[RPA on r2SCAN's orbitals] interstitial Ag in porous organosilicate glass (SiCOH) (methyl:Si ratio 2:3), charge q = +1, average of all cells (remark: not checked against measurements; the glass is a bond-switching model; a lower path may be missing; from 1 of 3 cells): ΔEm relative to r2SCAN for migration 10 Å from the lowest site = -0.05 eV